compound  case  theory  remark  Φn(P away from electrode) − Φn(P toward electrode) [eV]  effective screening length λ [angstrom]
a shorted capacitor of polar (Pca21) Hf0.5Zr0.5O2 (001) on Ti-ended TiN(111) and under RuAl(110)  8 cation planes thick, ordered alloy, rock-salt TiN and CsCl-type RuAl strained to fit the film, abrupt single-domain model, polarization counted from cubic fluorite, at the bottom electrode  r2SCAN+rVV10  this method missed its lab check; includes any change in the interface's bonding  0.65  0.055